With ωB97X, we obtain for kesterite CuAgZnSnS4 an energy relative to the composition-weighted average of Cu2ZnSnS4 and Ag2ZnSnS4 in their I-42m forms of 8.847 meV/atom.